Simulation summary

When Zn3Sb4O6F6 (I-43m) is calculated with HSE, the net spin moment is 0.00 Bohr magnetons per atom. We ran r2SCANh on In2Li9N5 (P-1) and found that its net spin moment is 0.00 Bohr magnetons per atom.